First-principles data

At the LAK on r2SCAN geometries level, a Ga atom (bonded to 4 O; 3.67 Å from the defect) at interstitial H (charge -1; as H on metal; nearest metals Zn at 1.6 Å, Zn at 1.7 Å, Ga at 2.5 Å, Zn at 2.9 Å and Zn at 2.9 Å) in amorphous Ga-Zn oxide (Ga:Zn = 1:2) (remark: such values missed their lab check; a learned potential made the glass; usually not the lowest form at this charge; includes a lasting rearrangement of the glass) shows a ⁷¹Ga NMR quadrupolar coupling parameter C_Q of -25.1 MHz. At the r2SCAN + harmonic transition-state theory level, I migration by the interstitial mechanism in TiAl3 (I4/mmm) (at rest I takes a site of Al and pushes that atom out, in the fastest direction, nearly isotropic) (remark: not checked against measurements; the lowest interstitial has a host atom off its site, which may take a high barrier to reach; a lower, broken-up form of the interstitial isn't counted; the small cell strains the saddle, raising its energy; one saddle of the network is mostly a move of host atoms, with an assumed prefactor; a lower path may have been missed; most of the impurity would be trapped at vacancies, so a measured diffusivity would be lower; reaching this path from the most stable site may cost more) shows a log10 of the diffusion coefficient in m²/s at 100 °C of -38.3, a log10 of the diffusion coefficient in m²/s at 400 °C of -24.3, a log10 of the diffusion coefficient in m²/s at 800 °C of -17.8, an activation energy for diffusion from the Arrhenius slope at 400 °C of 2.32 eV and a log₁₀[D₀/(m² s⁻¹)] at 400 °C of -6.9.